HSE06 gives HfZrTi2O8 [P422, no. 89] (uniaxial strain ∥ [110]: -3%) a calculated electronic band gap of 4.54 eV.
GW (G0W0@PBE) predicts that MgCdZnO3 [P3m1, no. 156] ((0001) biaxial strain, ε = -3%) has a calculated electronic band gap of 2.43 eV.
HSE06@PBE predicts that rhombohedral SbI3 [R-3] (+1% biaxial strain in the (0001) plane) has a calculated electronic band gap of 2.56 eV. In the lab, unstrained SbI3 (R-3) shows a band gap of 2.3 eV.
LDA gives InAlPBi [R3m, no. 160] ((0001)-plane biaxial strain: -4.5%, cell clamped out of plane) a calculated electronic band gap of 0.00 eV.
MS2 predicts that YScGa4N6 [Cm] (+1.6% biaxial strain in the (100) plane, other dimensions held) has a calculated electronic band gap of 2.59 eV.
revPBE gives IrPt2NiSi2 [R-3m, no. 166] (at a pressure of 2 GPa) a calculated electronic band gap of 0.00 eV.
PBEsol predicts that caesium silver indium chloride double perovskite (uniaxial strain ∥ [111]: +1%) has a calculated electronic band gap of 0.79 eV.
PBE0@PBE gives a 2D sheet of molybdenum(IV) oxide a calculated electronic band gap of 2.40 eV.